Simulation summary

r²SCAN run on Zr3Tc2Zn (P4/mmm) finished: resistivity ρ at 300 K = 21 μΩ-cm
r²SCAN run on MgCdZn2S4 (Pc), (210) surface finished: surface energy per unit area = 0.5 J/m^2
r²SCAN run on MgZr3N (Pm-3m) finished: net magnetic moment μ = 0.0 μB/atom
r²SCANh run on AgCdAlTe3 (C222) finished: net magnetic moment μ = 0.0 μB/atom
r²SCAN+rVV10 run on wurtzite ZnTe finished: lattice thermal conductivity κ_a at room temperature from r2SCAN BTE calculations = 16.79 W/m·K, lattice contribution to the thermal conductivity along b at room temperature (Boltzmann transport, r2SCAN meta-GGA) = 16.79 W/m·K, c-axis κ_lat at room temperature from first-principles Boltzmann transport (r²SCAN) = 17.22 W/m·K, phonon mean free path at 50% cumulative lattice thermal conductivity at room temperature (BTE, r2SCAN) = 320.6 nm, isotopically pure average lattice thermal conductivity at room temperature (r2SCAN, BTE) = 17.54 W/m·K, four-phonon contribution to the total scattering rate of heat-carrying phonons at room temperature (BTE, r2SCAN) = 22.1 % [measured: ZnTe (F-43m): thermal conductivity = 0.18 W/(cm K) (300 K, lattice part); ZnTe (cubic, F-43m): thermal conductivity = 0.18 W/(cm K) (300 K)]
r²SCAN+rVV10 run on Ba2AsI (R-3m) finished: shear modulus G = 16 GPa, Young modulus = 40 GPa
strained cells' stresses (r²SCAN+rVV10) run on wurtz-kesterite Li2ZnSnS4 finished: input longitudinal modulus for the AMSET calculation = 70 GPa
r²SCAN run on La3In2Ga3O12 (Ia-3d) finished: net magnetic moment μ = 0.0 μB/atom
r²SCAN run on ScPt6Sn (Fm-3m) finished: cell volume per atom = 16 Å³ per atom
r²SCAN run on La2Pd4GaGe3 (P-4m2), (102) slab finished: surface energy per unit area = 1.2 J/m^2
r²SCAN run on Sc3AlSi2 (Immm) finished: calculated electronic band gap = 0.0 eV
isotropic Eliashberg theory in r²SCAN run on KNi2Ga9 (P-62m), spin-orbit: if heavy finished: r2SCAN-based isotropic Migdal–Eliashberg critical temperature corrected for spin-orbit interaction where applicable = 1.1 K
r²SCAN run on pseudowollastonite-type BaGeO3 (C2/c) finished: shear modulus G = 30 GPa, Young modulus = 78 GPa
r²SCAN run on Ba2PdGa7 (P4mm), (100) surface finished: surface energy per unit area = 0.8 J/m^2
r²SCAN run on SnB4O7 (Pmn21) finished: lattice thermal conductivity κ_a at room temperature from r2SCAN BTE calculations = 4.06 W/m·K, lattice contribution to the thermal conductivity along b at room temperature (Boltzmann transport, r2SCAN meta-GGA) = 8.16 W/m·K, c-axis κ_lat at room temperature from first-principles Boltzmann transport (r²SCAN) = 8.00 W/m·K, phonon mean free path at 50% cumulative lattice thermal conductivity at room temperature (BTE, r2SCAN) = 7.1 nm, isotopically pure average lattice thermal conductivity at room temperature (r2SCAN, BTE) = 7.01 W/m·K, four-phonon contribution to the total scattering rate of heat-carrying phonons at room temperature (BTE, r2SCAN) = 7.2 %
r²SCANh run on Al6Ge5 (R-3c) finished: calculated electronic band gap = 1.0 eV
rev-vdW-DF2 run on fergusonite YNbO4 (C2/c) finished: net magnetic moment μ = 0.0 μB/atom
Boltzmann equation in r²SCAN, with Sb's mass set to 23 run on ilmenite NaSbO3 (R-3), temperature: 300, mass of: Sb, mass: 23.0 finished: κ_l,avg (300 K, BTE, r2SCAN, mass of one element modified) = 9.26 W/m·K, maximum directional κ_L at room temperature from the r2SCAN phonon Boltzmann transport equation with one element's mass modified = 11.98 W/m·K, κ_lat along the lowest-conductivity axis (T = 300 K, BTE, r²SCAN, mass of one atomic species changed) = 3.82 W/m·K, ratio of maximum to minimum directional lattice thermal conductivity at room temperature from the Boltzmann transport equation with r2SCAN and an altered atomic mass for one element = 3.14, direction-averaged κ_L at room temperature without isotope scattering (r2SCAN phonon BTE, modified atomic mass for one element) = 9.27 W/m·K, mean phonon Γ/ω at room temperature (r2SCAN BTE, atomic mass of one species altered) = 1.41 %
HSE run on CdSb2O6 (P-31m) finished: cell volume per atom = 13 Å³ per atom
r²SCAN run on BaCuTeF (P4/nmm) finished: ρ = 6.27 g/cm³, energy relative to competing phases = -10 meV/atom, cohesive energy (E_coh) = 4.41 eV atom⁻¹
r²SCAN run on MnFe2Co3 (P4/mmm), (103) slab finished: surface energy per unit area = 2.7 J/m^2
r²SCAN run on CuHgSI (Pna21) finished: lattice thermal conductivity κ_a at room temperature from r2SCAN BTE calculations = 0.41 W/m·K, lattice contribution to the thermal conductivity along b at room temperature (Boltzmann transport, r2SCAN meta-GGA) = 0.30 W/m·K, c-axis κ_lat at room temperature from first-principles Boltzmann transport (r²SCAN) = 0.43 W/m·K, phonon mean free path at 50% cumulative lattice thermal conductivity at room temperature (BTE, r2SCAN) = 10.1 nm, isotopically pure average lattice thermal conductivity at room temperature (r2SCAN, BTE) = 0.38 W/m·K, four-phonon contribution to the total scattering rate of heat-carrying phonons at room temperature (BTE, r2SCAN) = 31.7 %
r²SCAN run on La3CS2 (Fddd) finished: net magnetic moment μ = 0.0 μB/atom
r²SCAN run on Ta4GaSi (P4/mcc), (101) slab finished: electron work function = 4.0 eV
r²SCAN run on YbAuIn (P-62m) finished: bulk modulus K = 74 GPa
r²SCAN run on Mg3Hg2Se5 (I-4m2) finished: net magnetic moment μ = 0.0 μB/atom
HSE run on ZrSnO4 (Cmmm) finished: calculated smallest direct band-gap energy E_g,dir = 3.94 eV, calculated fundamental gap including spin–orbit effects = 3.94 eV
r²SCAN+D4 run on Sb4Cl13F7 (P1) finished: calculated electronic band gap = 2.3 eV
r²SCAN run on Hf2NiAl3 (R-3m), (02-21) slab finished: electron work function = 4.1 eV
r²SCAN run on TaNbO4 (I41md), (211) slab (remark: may be polar) finished: surface energy per unit area = 1.3 J/m^2
GGA-PBEsol run on Hf3ZrN (Cm) finished: resistivity of a square wire of width 8 nm at room temperature = 104.5 μΩ-cm
HSE run on chalcopyrite CuBSe2 finished: cell volume per atom = 17 Å³ per atom